Computed values

When ordered Mg0.5Zn0.5O [P3m1] (+3% [11-20] uniaxial strain, lateral dimensions fixed) is calculated with r2SCAN, the mean distance to the nearest neighbour is 1.991 Å, the shortest distance from Mg to its first shell of neighbours is 1.982 Å and the longest distance from Mg to its first shell of neighbours is 2.000 Å.